First-principles data

compound  space group  system  theory  result
trigonal potassium silver manganese chloride KAgMnCl₆  P312  -  PBEsol  c44 6.22 GPa; largest atomic spin magnetic moment 2.749 μ_B; Hill-averaged Poisson ratio 0.364; v_L (polycrystal) 2.798 km s⁻¹; S-wave velocity of the polycrystalline material 1.294 km s⁻¹; elastic-constant Debye temperature T_D 144.3 K
hexagonal hafnium cobalt germanide HfCo₆Ge₆  P6/mmm  under biaxial strain of -0.8% in the (101̄0) plane  PET-MAD-S 1.6 (machine-learned potential)  energy relative to the unstrained structure 2.044 meV/atom; average in-plane stress (tensile positive) -3.260 GPa